DFT results

bare Cu(111), reaction Mo(MeCp)(CO)2(NO) → Mo(MeCp)(CO)(NO)* + CO* (Mo(MeCp)(CO)2(NO) = dicarbonyl(methylcyclopentadienyl)(nitrosyl)molybdenum), 0.88 nm² cell by optB88-vdW//r2SCAN+rVV10 (remark: not checked against measurements) => reaction energy (from the separated reactants to the adsorbed products) -1.33 eV